DFT (r2SCAN) predicts that α-strontium monouranate has a density of 7.86 g/cm³ and a cohesive energy of 6.55 eV/atom.